r²SCAN+rVV10 run on amorphous SiO2 slab with 4.1 Si-bound CH3 groups per nm² of surface, etch step (*O)3Si(CH3) + HF(g) + HF(g) → (*O)3SiF + CH4(g) + HF(g) (HF replacing CH3, with a second HF as the proton's relay), at the Si that starts bonded to O at 1.61, O at 1.64, O at 1.66 and C at 1.84 Å, whose 1.84 Å bond breaks, 1.45 nm² cell (remark: one patch of a glass that a learned potential made; one site of one small amorphous model) finished: lower bound on the imaginary frequency of the transition state = 493 cm-1